{"formula": "B₂MnO₆Zr", "sg": "No. 148", "xc": "r²SCAN+U", "F_vib(50 K) [meV/atom]": 96, "F_vib(100 K) [meV/atom]": 95, "F_vib(200 K) [meV/atom]": 88, "F_vib(298 K) [meV/atom]": 75, "F_vib(600 K) [meV/atom]": 6, "F_vib(1000 K) [meV/atom]": -138}
{"formula": "AuCrTe₄", "sg": "No. 10", "xc": "r²SCAN+rVV10", "F_vib(50 K) [meV/atom]": 21, "F_vib(100 K) [meV/atom]": 15, "F_vib(200 K) [meV/atom]": -12, "F_vib(298 K) [meV/atom]": -50, "F_vib(600 K) [meV/atom]": -211, "F_vib(1000 K) [meV/atom]": -485}
{"formula": "H₆LiMn₃O₂₄Se₈", "sg": "No. 148", "xc": "r²SCAN+U", "F_vib(50 K) [meV/atom]": 103, "F_vib(100 K) [meV/atom]": 101, "F_vib(200 K) [meV/atom]": 91, "F_vib(298 K) [meV/atom]": 74, "F_vib(600 K) [meV/atom]": -8, "F_vib(1000 K) [meV/atom]": -167}
{"formula": "Cl₆Hg₃S₂Zr", "sg": "No. 14", "xc": "r²SCAN+rVV10", "F_vib(50 K) [meV/atom]": 28, "F_vib(100 K) [meV/atom]": 21, "F_vib(200 K) [meV/atom]": -4, "F_vib(298 K) [meV/atom]": -40, "F_vib(600 K) [meV/atom]": -194, "F_vib(1000 K) [meV/atom]": -457}